DFT results

| crystal | symmetry | functional | energy relative to the composition-weighted average of SnGeBi₂Te₅ and PbGeBi₂Te₅ in their P1 forms [meV atom⁻¹] |
|---|---|---|---|
| triclinic SnPbGe₂Bi₄Te₁₀ | P1, No. 1 | DFT-PBEsol | 0.282 |